Computed values

Q: What does r2SCAN+rVV10 give for a neutral Sn antisite on the Te site (next to 2 Hg, 1 Pb and 3 Sn) in HgSn₃Pb₂Te₆ (P1̄, triclinic) (36-atom simulation cell)?
A: The density of states N(E) averaged over approximately EF ± 0.4 eV is 0.272 states/eV per atom.

Q: What does PBEsol give for substitutional Au on the Ag site (site 1 of 2) in Ag₃Pt (I4/mmm, tetragonal) (1 in every 24 substituted)?
A: The density of states N(E) averaged over approximately EF ± 0.4 eV is 0.299 states/eV per atom.